First-principles data

Si2N2O, recoiling Si atom, sinoite structure, axes c < b < a, bonded to 3 N and 1 O, 200-atom cell at 0 K, kicked along [0.15 0.22 -1], 48° from pointing at a bonded neighbour, on a line that passes 0.8 Å from the N atom 3.1 Å ahead
functional: r2SCAN molecular dynamics
remark: this method missed its lab check in oxides; from the kinematics of one head-on collision with a free atom
minimum Xe ion energy to give the threshold recoil (for any lasting damage): 102 eV
minimum electron energy to give the threshold recoil (for any lasting damage): 505 keV